First-principles data

ordered SrSn2Te2.5S0.5 (space group C2/m) | HSE06 (remark: doubtful: it includes the strain energy of another functional's geometry) | mixing energy relative to SrSn2Te3 and SrSn2S3 in the Immm structure: 16.28 meV per atom